DFT results

intermediate formed during Sn–O scission of the SnO2 model cluster SnF3-OSn(OH)3 by aqueous HF, 3 further explicit waters, etchant at 1 mol/L, a path on which the metal first binds the new group; at this point: with the bond whole and a new group other than water on the metal by B3LYP-D4/C-PCM -> tin–oxygen separation along the bond to the leaving group 2.094 Å